Relaxed structures from a DFT study of Ag on Al's site in In3AlAs4 (P-43m)

They can include metastable forms and reference structures, such as a clean host or a free molecule. Learned potentials proposed many of the starting structures, and made any amorphous part.

A periodic cell (1 Ag, 5 Al, 24 As and 18 In atoms, charge -1, net moment 1 μB), relaxed in HSE06:
48
Lattice="-5.9727 -5.9727 5.9727 -5.9727 5.9727 5.9727 -5.9727 0 -11.9455" pbc="T T T"
As -7.425 1.428 -7.43
Al -5.994 0.008 -6.013
In -8.958 3.023 -6.023
In -8.972 -3.017 -5.949
As -7.412 -1.414 -4.561
As -10.526 1.48 -4.562
As -4.587 1.459 -4.595
As -10.451 -4.553 -4.458
In -3.042 0.033 -3.056
In -11.915 -3.002 -2.989
In -5.984 -2.964 -2.992
In -14.868 -0.045 -3.039
In -8.983 0.022 -3.02
In -11.977 3.017 -2.989
As -4.545 -1.415 -1.454
As -7.412 1.44 -1.458
As -10.526 -1.395 -1.431
As -13.38 1.428 -1.436
As -10.507 4.546 -1.435
In -8.968 -2.951 -0.007
Al -11.954 0.02 0.016
Al -5.979 0.013 -0.026
Ag -0.01 0.004 -0.003
In -8.962 2.985 -0.007
As -13.387 -1.416 1.437
As -7.405 -1.403 1.423
As -10.514 1.442 1.446
As -4.553 1.427 1.413
As -7.417 4.546 1.424
As -1.519 -1.408 1.508
In -11.946 -2.961 2.977
In -6.013 -3.01 2.982
In -14.887 0.033 3.039
In -8.947 0.022 3.007
In -3.066 -0.026 3.028
In -5.937 3.02 2.971
As -7.492 -4.553 4.457
As -10.525 -1.405 4.549
As -7.397 1.481 4.543
As -4.593 -1.467 4.579
As -13.347 1.463 4.582
In -8.964 -3.008 5.93
Al -11.94 0.017 6.001
Al -5.98 0.021 5.967
In -8.968 3.022 5.994
As -7.363 -1.467 7.352
As -10.497 1.431 7.422
As -10.449 -1.407 10.436

A periodic cell (1 Ag, 5 Al, 24 As and 18 In atoms, charge -2), relaxed in HSE06:
48
Lattice="-5.9727 -5.9727 5.9727 -5.9727 5.9727 5.9727 -5.9727 0 -11.9455" pbc="T T T"
Ag -5.971 0.001 -11.938
As -7.383 1.401 -7.448
Al -5.955 0.008 -6.011
In -8.948 2.958 -6.046
In -8.961 -2.972 -5.922
As -4.555 1.448 -4.571
As -10.469 -4.485 -4.49
As -7.373 -1.392 -4.544
As -10.522 1.452 -4.545
In -11.897 -2.968 -2.983
In -5.971 -2.962 -2.972
In -14.929 -0.073 -2.977
In -8.973 0.014 -3.003
In -2.981 0.056 -2.997
In -12.02 2.958 -2.969
As -7.404 1.445 -1.451
As -10.512 4.525 -1.455
As -10.524 -1.38 -1.4
As -4.509 -1.434 -1.436
As -13.407 1.401 -1.39
In -8.961 -2.955 -0.002
Al -11.97 0.011 0.042
Al -5.952 0.012 -0.041
In -8.962 2.994 -0.003
As -13.412 -1.437 1.435
As -7.398 -1.381 1.398
As -10.517 1.445 1.449
As -4.511 1.403 1.388
As -7.411 4.522 1.452
In -11.949 -2.963 2.97
In -6.022 -2.969 2.98
In -2.991 -0.074 2.973
In -8.949 0.014 3
In -14.936 0.056 2.994
In -5.899 2.959 2.966
As -7.443 -4.491 4.488
As -10.547 -1.393 4.543
As -7.398 1.452 4.541
As -4.509 4.485 4.505
As -4.562 -1.437 4.56
As -13.364 1.448 4.571
In -8.956 -2.976 5.913
Al -11.967 0.007 6.011
Al -5.975 0.001 5.973
In -8.974 2.957 6.039
As -7.386 -1.44 7.383
As -10.537 1.401 7.444
As -7.441 4.479 7.439

A periodic cell (1 Ag, 5 Al, 24 As and 18 In atoms, charge +2, net moment 2 μB), relaxed in HSE06:
48
Lattice="-5.9727 -5.9727 5.9727 -5.9727 5.9727 5.9727 -5.9727 0 -11.9455" pbc="T T T"
As -7.421 1.44 -7.405
In -8.94 -3.003 -5.993
Al -5.995 -0.003 -5.979
In -8.943 3.019 -5.947
As -4.575 1.452 -4.575
As -10.445 -4.571 -4.471
As -7.418 -1.434 -4.542
As -10.512 1.462 -4.55
In -14.841 0.017 -3.064
In -3.063 -0.03 -3.056
In -11.951 -3.003 -2.982
In -8.962 0.011 -3
In -11.895 3.02 -2.977
In -5.968 2.984 -2.976
As -16.401 -1.402 -1.507
As -10.504 -1.429 -1.445
As -4.573 -1.418 -1.439
As -13.363 1.435 -1.446
As -7.404 1.425 -1.439
As -10.5 4.56 -1.408
In -8.964 -2.978 -0.004
Al -11.925 0.004 -0.003
Al -5.995 0.002 0.006
In -8.956 2.962 -0.003
As -13.346 -1.418 1.436
As -7.419 -1.434 1.441
As -10.509 1.429 1.437
As -4.562 1.438 1.442
As -7.414 4.564 1.41
As -1.529 -1.412 1.53
In -5.971 -3.002 2.974
In -14.855 -0.035 3.049
In -8.956 0.011 2.996
In -11.948 2.983 2.972
In -6.013 3.023 2.97
In -3.076 0.03 3.059
As -7.484 -4.567 4.477
As -10.506 -1.426 4.539
As -7.402 1.465 4.547
As -4.588 -1.474 4.583
As -13.351 1.455 4.568
In -8.967 3.021 5.94
In -8.983 -2.999 5.981
Al -11.927 0.001 5.971
Al -5.974 0.03 5.973
Ag -5.982 5.932 5.979
As -7.362 -1.471 7.358
As -10.501 1.437 7.41

A periodic cell (1 Ag, 5 Al, 24 As and 18 In atoms, net moment 2 μB), relaxed in HSE06:
48
Lattice="-5.9727 -5.9727 5.9727 -5.9727 5.9727 5.9727 -5.9727 0 -11.9455" pbc="T T T"
As -7.398 1.411 -7.416
In -8.935 -2.983 -5.991
Al -5.964 -0.001 -5.986
In -8.939 2.99 -6.008
As -4.547 1.443 -4.553
As -10.514 1.468 -4.553
As -10.453 -4.498 -4.497
As -7.401 -1.417 -4.548
In -11.954 -2.989 -2.983
In -5.978 -2.979 -2.992
In -14.871 -0.033 -3.037
In -8.971 0.016 -3.004
In -3.012 -0.015 -3.004
In -11.961 3.007 -2.994
As -16.387 -1.424 -1.499
As -10.516 -1.416 -1.432
As -4.551 -1.438 -1.434
As -13.373 1.423 -1.444
As -7.403 1.429 -1.441
As -10.508 4.535 -1.433
In -8.962 -2.969 -0.002
Al -11.951 0.01 0.008
Al -5.972 0.004 -0.008
In -8.957 2.977 -0.001
As -13.37 -1.438 1.428
As -7.405 -1.422 1.435
As -10.513 1.432 1.439
As -4.55 1.423 1.434
As -7.408 4.538 1.435
As -1.539 -1.424 1.507
In -11.942 -2.977 2.988
In -5.964 -2.994 2.984
In -14.907 -0.019 3
In -8.95 0.016 3.002
In -3.052 -0.018 3.036
In -5.945 3.009 2.988
As -7.474 -4.5 4.507
As -10.526 -1.408 4.545
As -13.378 1.446 4.549
As -7.399 1.469 4.545
As -4.581 -1.445 4.581
In -8.991 -2.976 5.98
Al -11.959 0.007 5.986
Al -5.975 0.028 5.973
In -8.976 2.99 5.994
Ag -5.974 5.903 5.971
As -7.366 -1.447 7.36
As -10.515 1.412 7.418

A periodic cell (1 Ag, 5 Al, 24 As and 18 In atoms, charge +1, net moment 1 μB), relaxed in HSE06:
48
Lattice="-5.9727 -5.9727 5.9727 -5.9727 5.9727 5.9727 -5.9727 0 -11.9455" pbc="T T T"
As -7.423 1.448 -7.397
As -10.573 -1.468 -7.342
In -8.951 -3.018 -5.985
Al -11.942 0.048 -5.97
Al -5.994 0.006 -5.979
In -8.942 3.049 -5.969
Ag -11.95 5.833 -5.965
As -13.309 -1.467 -4.604
As -7.425 -1.429 -4.551
As -10.514 1.496 -4.554
As -4.565 1.456 -4.565
As -10.457 -4.574 -4.484
In -14.811 0.003 -3.089
In -11.944 -3.014 -2.988
In -5.979 -2.975 -2.998
In -8.97 0.026 -3.009
In -3.045 -0.023 -3.044
In -11.923 3.046 -2.982
As -16.362 -1.359 -1.541
As -13.358 1.443 -1.454
As -10.51 -1.422 -1.448
As -4.569 -1.414 -1.441
As -7.402 1.43 -1.44
As -10.5 4.56 -1.405
In -8.961 -2.962 0.001
Al -11.931 0.017 -0.001
Al -5.985 0.011 0.009
In -8.953 2.972 0.001
As -13.346 -1.411 1.444
As -10.506 1.433 1.445
As -7.407 4.564 1.411
As -7.408 -1.428 1.455
As -4.563 1.446 1.452
As -1.569 -1.369 1.564
In -11.933 -2.972 3
In -5.966 -3.017 2.989
In -14.867 -0.022 3.047
In -8.941 0.027 3.014
In -5.979 3.049 2.98
In -3.103 0.026 3.093
As -7.464 -4.572 4.493
As -10.491 -1.423 4.555
As -13.352 1.46 4.569
As -7.39 1.497 4.555
In -8.964 -3.014 5.983
Al -11.92 0.014 5.981
In -8.964 3.046 5.964
As -10.484 1.444 7.409

The host's own cell (In3AlAs4), relaxed in DD-RSH-CAM with the lattice held:
{"group": "P-43m", "cell": {"a": 5.973}, "sites": [["Al", "1a", 0, 0, 0], ["As", "4e", 0.2389, 0.2389, 0.2389], ["In", "3c", 0, 0.5, 0.5]]}

A periodic cell (1 Ag, 5 Al, 24 As and 18 In atoms, charge +1, net moment 3 μB), relaxed in DD-RSH-CAM:
48
Lattice="-5.9727 -5.9727 5.9727 -5.9727 5.9727 5.9727 -5.9727 0 -11.9455" pbc="T T T"
As -7.393 1.424 -7.415
In -8.928 -2.958 -5.985
Al -5.967 0.003 -5.98
In -8.941 2.968 -5.957
As -4.554 1.445 -4.562
As -10.446 -4.484 -4.482
As -7.387 -1.41 -4.538
As -10.511 1.428 -4.542
In -11.953 -2.961 -2.97
In -5.973 -2.985 -2.99
In -14.903 0.01 -3.011
In -8.953 0.003 -2.985
In -3.021 -0.015 -3.016
In -11.914 2.972 -2.966
In -5.972 2.987 -2.986
As -10.508 -1.41 -1.417
As -4.554 -1.425 -1.43
As -13.379 1.425 -1.422
As -7.398 1.433 -1.433
As -10.508 4.551 -1.424
In -8.959 -2.979 -0.004
Al -11.947 0.005 0.011
Al -5.976 0.009 -0.01
Ag -0.008 0.001 0.007
In -8.961 2.975 -0.003
As -13.366 -1.429 1.429
As -7.411 -1.412 1.415
As -10.52 1.433 1.431
As -4.54 1.427 1.423
As -7.412 4.549 1.423
As -1.502 -1.496 1.496
In -5.962 -2.958 2.963
In -14.898 -0.017 3.01
In -8.965 0.002 2.981
In -3.016 0.006 3.008
In -6.002 2.975 2.965
As -7.468 -4.485 4.475
As -10.532 -1.41 4.535
As -7.407 1.428 4.539
As -4.561 -1.435 4.562
As -13.365 1.444 4.556
In -8.987 -2.962 5.978
Al -11.954 0 5.977
Al -5.976 0.012 5.974
In -8.982 2.966 5.95
As -7.391 -1.435 7.386
As -10.53 1.421 7.413
As -10.457 -1.48 10.458

A periodic cell (1 Ag, 5 Al, 24 As and 18 In atoms), relaxed in DD-RSH-CAM:
48
Lattice="-5.9727 -5.9727 5.9727 -5.9727 5.9727 5.9727 -5.9727 0 -11.9455" pbc="T T T"
As -7.448 1.439 -7.404
In -8.969 -3.056 -5.965
Al -6.017 -0.003 -6.002
In -8.956 3.064 -5.981
As -13.3 -1.5 -4.616
As -7.431 -1.439 -4.565
As -10.527 1.494 -4.563
As -4.605 1.452 -4.603
As -10.425 -4.624 -4.443
In -14.798 -0.017 -3.089
In -3.077 0.003 -3.086
In -11.92 -3.047 -2.991
In -5.983 -2.978 -2.999
In -8.984 0.017 -3.024
In -11.943 3.054 -2.988
As -4.568 -1.411 -1.454
As -7.41 1.418 -1.451
As -10.52 -1.423 -1.447
As -13.346 1.432 -1.449
As -10.501 4.554 -1.405
In -8.965 -2.967 -0.003
Al -11.931 0.007 0.007
Al -5.992 0.002 -0.004
In -8.957 2.962 -0.002
As -7.404 -1.429 1.446
As -4.578 1.435 1.439
As -7.417 4.558 1.404
As -13.352 -1.41 1.453
As -10.506 1.42 1.45
As -1.556 -1.351 1.558
In -11.934 -2.975 2.997
In -5.997 -3.049 2.987
In -8.934 0.018 3.022
In -5.971 3.057 2.979
In -14.842 0.001 3.084
In -3.124 0.001 3.086
As -7.497 -4.624 4.445
As -4.619 -1.498 4.61
As -10.493 -1.431 4.563
As -13.319 1.457 4.601
As -7.387 1.495 4.559
In -8.952 -3.052 5.951
Al -11.906 0.004 5.999
Al -5.974 0.035 5.973
In -8.957 3.064 5.975
Ag -5.976 5.912 5.975
As -10.467 1.438 7.407
As -10.399 -1.352 10.398

A periodic cell (1 Ag, 5 Al, 24 As and 18 In atoms, charge -1, net moment 1 μB), relaxed in DD-RSH-CAM:
48
Lattice="-5.9727 -5.9727 5.9727 -5.9727 5.9727 5.9727 -5.9727 0 -11.9455" pbc="T T T"
As -7.422 1.425 -7.429
Al -5.994 0.008 -6.016
In -8.957 3.022 -6.022
In -8.97 -3.015 -5.95
As -7.408 -1.41 -4.564
As -10.528 1.478 -4.565
As -4.592 1.457 -4.601
As -10.448 -4.549 -4.456
In -3.045 0.034 -3.058
In -11.915 -3 -2.987
In -5.984 -2.964 -2.993
In -14.864 -0.046 -3.041
In -8.983 0.022 -3.021
In -11.977 3.015 -2.986
As -4.547 -1.413 -1.453
As -7.41 1.437 -1.457
As -10.529 -1.39 -1.427
As -13.378 1.423 -1.432
As -10.509 4.547 -1.433
In -8.968 -2.95 -0.007
Al -11.955 0.02 0.018
Al -5.978 0.013 -0.028
Ag -0.011 0.004 -0.002
In -8.962 2.983 -0.007
As -13.384 -1.414 1.436
As -7.403 -1.398 1.418
As -10.516 1.438 1.444
As -4.556 1.423 1.409
As -7.416 4.548 1.422
As -1.522 -1.412 1.512
In -11.945 -2.961 2.977
In -6.013 -3.008 2.979
In -14.884 0.033 3.042
In -8.947 0.021 3.008
In -3.07 -0.027 3.03
In -5.937 3.018 2.969
As -7.494 -4.55 4.454
As -7.394 1.479 4.545
As -4.598 -1.466 4.583
As -10.529 -1.401 4.552
As -13.342 1.461 4.587
In -8.966 -3.007 5.93
Al -11.94 0.016 6.004
Al -5.98 0.023 5.967
In -8.97 3.02 5.994
As -7.358 -1.466 7.347
As -10.5 1.427 7.42
As -10.447 -1.409 10.434

A periodic cell (1 Ag, 5 Al, 24 As and 18 In atoms, charge -2), relaxed in DD-RSH-CAM:
48
Lattice="-5.9727 -5.9727 5.9727 -5.9727 5.9727 5.9727 -5.9727 0 -11.9455" pbc="T T T"
Ag -5.971 0.002 -11.937
As -7.379 1.397 -7.447
Al -5.953 0.008 -6.013
In -8.946 2.956 -6.047
In -8.959 -2.968 -5.923
As -4.559 1.446 -4.576
As -10.466 -4.481 -4.487
As -7.368 -1.387 -4.547
As -10.524 1.45 -4.547
In -11.897 -2.965 -2.981
In -5.972 -2.963 -2.972
In -14.926 -0.073 -2.978
In -8.973 0.013 -3.003
In -2.983 0.056 -2.999
In -12.02 2.955 -2.967
As -10.513 4.526 -1.454
As -10.527 -1.375 -1.394
As -4.511 -1.432 -1.435
As -13.405 1.397 -1.385
As -7.401 1.442 -1.45
In -8.961 -2.955 -0.002
Al -11.971 0.011 0.046
Al -5.952 0.012 -0.044
In -8.962 2.992 -0.004
As -13.411 -1.436 1.433
As -7.395 -1.376 1.393
As -10.519 1.442 1.448
As -4.513 1.399 1.383
As -7.41 4.523 1.45
In -11.948 -2.964 2.97
In -6.022 -2.965 2.977
In -2.994 -0.074 2.974
In -8.949 0.012 3
In -14.934 0.056 2.996
In -5.899 2.956 2.963
As -7.445 -4.488 4.485
As -10.552 -1.389 4.546
As -7.396 1.45 4.543
As -4.508 4.482 4.503
As -4.566 -1.434 4.563
As -13.361 1.446 4.576
In -8.958 -2.973 5.913
Al -11.969 0.006 6.013
Al -5.975 0.003 5.973
In -8.976 2.954 6.038
As -7.383 -1.438 7.38
As -10.541 1.397 7.443
As -7.443 4.476 7.442

A periodic cell (1 Ag, 5 Al, 24 As and 18 In atoms, charge +2, net moment 2 μB), relaxed in DD-RSH-CAM with forces of up to 0.12 eV/Å left:
48
Lattice="-5.9727 -5.9727 5.9727 -5.9727 5.9727 5.9727 -5.9727 0 -11.9455" pbc="T T T"
As -7.505 -1.415 -10.407
As -7.418 1.437 -7.403
In -8.939 -3.004 -5.993
Al -5.996 -0.004 -5.981
In -8.942 3.018 -5.948
As -10.515 1.46 -4.552
As -4.581 1.451 -4.581
As -10.44 -4.569 -4.468
As -7.414 -1.431 -4.545
In -14.837 0.015 -3.067
In -3.066 -0.025 -3.058
In -11.949 -3.004 -2.982
In -8.963 0.011 -3.002
In -11.896 3.019 -2.975
In -5.967 2.983 -2.976
As -16.395 -1.403 -1.51
As -10.506 -1.425 -1.441
As -4.575 -1.416 -1.437
As -13.359 1.431 -1.443
As -7.402 1.421 -1.437
As -10.503 4.563 -1.404
In -8.964 -2.978 -0.003
Al -11.925 0.004 -0.002
Al -5.994 0.002 0.004
In -8.955 2.962 -0.002
As -13.343 -1.416 1.434
As -7.417 -1.428 1.435
As -10.512 1.426 1.434
As -4.565 1.434 1.438
As -7.413 4.568 1.408
In -5.975 -3.001 2.971
In -8.954 0.011 2.997
In -11.948 2.983 2.972
In -6.01 3.023 2.97
In -14.853 -0.035 3.05
In -3.08 0.028 3.063
As -7.486 -4.563 4.474
As -10.51 -1.422 4.541
As -7.399 1.465 4.55
As -4.596 -1.474 4.588
As -13.346 1.454 4.573
In -8.967 3.021 5.943
In -8.985 -3 5.977
Al -11.927 0.001 5.973
Al -5.974 0.033 5.973
Ag -5.982 5.93 5.98
As -7.356 -1.471 7.351
As -10.504 1.432 7.408

A periodic cell (1 Ag, 5 Al, 24 As and 18 In atoms, net moment 2 μB), relaxed in DD-RSH-CAM:
48
Lattice="-5.9727 -5.9727 5.9727 -5.9727 5.9727 5.9727 -5.9727 0 -11.9455" pbc="T T T"
As -7.395 1.407 -7.413
In -8.933 -2.981 -5.991
Al -5.963 -0.002 -5.988
In -8.938 2.989 -6.009
As -4.551 1.441 -4.558
As -10.516 1.466 -4.556
As -10.448 -4.495 -4.493
As -7.397 -1.413 -4.55
In -11.954 -2.987 -2.981
In -5.979 -2.98 -2.992
In -14.868 -0.034 -3.04
In -8.971 0.016 -3.004
In -3.014 -0.015 -3.006
In -11.962 3.006 -2.993
As -16.387 -1.424 -1.5
As -10.519 -1.411 -1.427
As -4.554 -1.437 -1.432
As -13.371 1.419 -1.44
As -7.4 1.425 -1.438
As -10.509 4.537 -1.431
In -8.962 -2.969 -0.002
Al -11.952 0.01 0.01
Al -5.971 0.003 -0.01
In -8.957 2.976 -0.001
As -13.368 -1.437 1.426
As -7.403 -1.418 1.43
As -10.516 1.428 1.436
As -4.552 1.419 1.43
As -7.406 4.539 1.433
As -1.541 -1.426 1.51
In -11.941 -2.978 2.988
In -5.964 -2.993 2.982
In -14.905 -0.019 3.003
In -8.949 0.016 3.002
In -3.054 -0.018 3.039
In -5.943 3.008 2.987
As -7.479 -4.496 4.502
As -10.53 -1.404 4.548
As -7.397 1.468 4.548
As -4.586 -1.443 4.586
As -13.373 1.444 4.554
In -8.993 -2.975 5.979
Al -11.96 0.006 5.987
Al -5.975 0.03 5.973
In -8.977 2.989 5.994
Ag -5.975 5.908 5.973
As -7.361 -1.445 7.355
As -10.519 1.408 7.416

A periodic cell (1 Ag, 5 Al, 24 As and 18 In atoms, charge +1, net moment 1 μB), relaxed in DD-RSH-CAM with forces of up to 0.13 eV/Å left:
48
Lattice="-5.9727 -5.9727 5.9727 -5.9727 5.9727 5.9727 -5.9727 0 -11.9455" pbc="T T T"
As -7.42 1.446 -7.394
As -10.58 -1.468 -7.336
In -8.95 -3.018 -5.984
Al -5.994 0.005 -5.981
Al -11.941 0.051 -5.97
In -8.942 3.049 -5.97
Ag -11.951 5.833 -5.963
As -13.303 -1.467 -4.61
As -7.421 -1.425 -4.553
As -10.517 1.495 -4.557
As -4.57 1.454 -4.57
As -10.453 -4.572 -4.482
In -14.807 0.003 -3.092
In -11.942 -3.014 -2.987
In -5.979 -2.975 -2.999
In -8.971 0.026 -3.01
In -3.047 -0.021 -3.046
In -11.924 3.045 -2.981
As -16.359 -1.361 -1.545
As -10.512 -1.417 -1.443
As -4.572 -1.412 -1.44
As -13.354 1.439 -1.45
As -7.4 1.426 -1.438
As -10.502 4.562 -1.402
In -8.961 -2.962 0.001
Al -11.931 0.017 0.001
Al -5.984 0.011 0.008
In -8.953 2.971 0.001
As -13.343 -1.408 1.443
As -7.405 -1.423 1.45
As -10.508 1.429 1.443
As -4.566 1.443 1.448
As -7.406 4.566 1.408
As -1.574 -1.374 1.569
In -11.933 -2.972 3
In -5.968 -3.016 2.987
In -14.865 -0.02 3.049
In -8.94 0.027 3.015
In -5.978 3.049 2.979
In -3.107 0.027 3.097
As -7.466 -4.571 4.489
As -10.494 -1.419 4.558
As -13.347 1.459 4.575
As -7.388 1.496 4.557
In -8.964 -3.015 5.981
Al -11.92 0.013 5.982
In -8.965 3.045 5.965
As -10.487 1.441 7.406
